DFT results

Al2 B2 N3 Sb1 in Amm2 by DFT-PBE -> lattice constant a 2.928 Å, lattice constant b 7.746 Å, lattice constant c 10.25 Å, density 3.418 g/cm³, mean distance to the nearest neighbour 1.670 Å, shortest distance from Sb to its first shell of neighbours 2.497 Å
La1 Na1 Se6 Ti2 in Amm2 by DFT-PBE -> formation energy -1.16 eV/atom